C3H4N6O2 (P21/c) by r²SCAN+rVV10 shifted to the HSE06 gap -> lowest photon energy with direct absorption coefficient α_dir ≥ 1 μm⁻¹ 4.59 eV, theoretical energy difference ΔE (absorption onset minus band gap) 0.00 eV, lowest photon energy with direct absorption coefficient α_dir ≥ 10 μm⁻¹ 4.64 eV, direct absorption coefficient at 589 nm 0.00 per μm, ideal solar conversion efficiency of a 0.5 micron thick PV cell without phonon-assisted absorption 0.0 %
C12H15ClFN (P21) by r²SCAN+rVV10 shifted to the HSE06 gap -> lowest photon energy with direct absorption coefficient α_dir ≥ 1 μm⁻¹ 5.28 eV, theoretical energy difference ΔE (absorption onset minus band gap) 0.16 eV, lowest photon energy with direct absorption coefficient α_dir ≥ 10 μm⁻¹ 5.31 eV, direct absorption coefficient at 589 nm 0.00 per μm, ideal solar conversion efficiency of a 0.5 micron thick PV cell without phonon-assisted absorption 0.0 %
Fe2SiO4 (Pnma) by r²SCAN+U shifted to the HSE06 gap -> lowest photon energy with direct absorption coefficient α_dir ≥ 1 μm⁻¹ 3.78 eV, theoretical energy difference ΔE (absorption onset minus band gap) 0.66 eV, lowest photon energy with direct absorption coefficient α_dir ≥ 10 μm⁻¹ 5.43 eV, direct absorption coefficient at 589 nm 0.00 per μm, ideal solar conversion efficiency of a 0.5 micron thick PV cell without phonon-assisted absorption 0.4 %
monoclinic rubidium dysprosium bismuth telluride Rb₃Dy₂BiTe₆ (C2/m, no. 12) by r²SCAN+rVV10 shifted to the HSE06 gap (remark: 4f levels left out) -> lowest photon energy with direct absorption coefficient α_dir ≥ 1 μm⁻¹ 2.95 eV, theoretical energy difference ΔE (absorption onset minus band gap) 0.28 eV, lowest photon energy with direct absorption coefficient α_dir ≥ 10 μm⁻¹ 2.95 eV, direct absorption coefficient at 589 nm 0.00 per μm, ideal solar conversion efficiency of a 0.5 micron thick PV cell without phonon-assisted absorption 4.6 %
Li6Y(BO3)3 (P21/c) by r²SCAN shifted to the HSE06 gap -> lowest photon energy with direct absorption coefficient α_dir ≥ 1 μm⁻¹ 7.33 eV, theoretical energy difference ΔE (absorption onset minus band gap) 0.74 eV, lowest photon energy with direct absorption coefficient α_dir ≥ 10 μm⁻¹ 8.09 eV, direct absorption coefficient at 589 nm 0.00 per μm, ideal solar conversion efficiency of a 0.5 micron thick PV cell without phonon-assisted absorption 0.0 %
Sr2AuO2F (R-3m) by r²SCAN shifted to the HSE06 gap -> lowest photon energy with direct absorption coefficient α_dir ≥ 1 μm⁻¹ 4.14 eV, theoretical energy difference ΔE (absorption onset minus band gap) 0.25 eV, lowest photon energy with direct absorption coefficient α_dir ≥ 10 μm⁻¹ 4.61 eV, direct absorption coefficient at 589 nm 0.00 per μm, ideal solar conversion efficiency of a 0.5 micron thick PV cell without phonon-assisted absorption 0.0 %
monoclinic Br1 I5 Rb6 (C2/m, no. 12) by r²SCAN shifted to the HSE06 gap + spin-orbit coupling -> lowest photon energy with direct absorption coefficient α_dir ≥ 1 μm⁻¹ 4.71 eV, theoretical energy difference ΔE (absorption onset minus band gap) 0.09 eV, lowest photon energy with direct absorption coefficient α_dir ≥ 10 μm⁻¹ 5.61 eV, direct absorption coefficient at 589 nm 0.00 per μm, ideal solar conversion efficiency of a 0.5 micron thick PV cell without phonon-assisted absorption 0.0 %
trigonal calcium rhodium hydride Ca₃Rh₂H₁₂ (P3̄m1, no. 164) by r²SCAN shifted to the HSE06 gap -> lowest photon energy with direct absorption coefficient α_dir ≥ 1 μm⁻¹ 4.29 eV, theoretical energy difference ΔE (absorption onset minus band gap) 0.43 eV, lowest photon energy with direct absorption coefficient α_dir ≥ 10 μm⁻¹ 4.44 eV, direct absorption coefficient at 589 nm 0.00 per μm, ideal solar conversion efficiency of a 0.5 micron thick PV cell without phonon-assisted absorption 0.0 %